monoclinic hafnium vanadium telluride HfV2Te4 (space group C2/m, No. 12) by DFT (PBEsol) (remark: not the ground state) -> mean distance from the Hf site to its 8 nearest neighbours 2.888 Å
monoclinic HfPt2Se4Te2 (space group Cm, No. 8) by r2SCAN+D3(BJ) -> mean distance from the Hf site to its 8 nearest neighbours 2.890 Å